Task: estimate the rev-vdW-DF2 result for a parallel bilayer of BN midway between Ab Bc and Ab Ca stacking (under a normal load of 2 GPa, stacking sequence read from the bottom, uppercase = anion) (remark: not checked against measurements; sensitive to the choice of valence shells).
Answer: energy (enthalpy) relative to Ab Bc stacking 6.67 meV per unit cell and vertical distance between the nearest atomic planes of adjacent layers 3.165 Å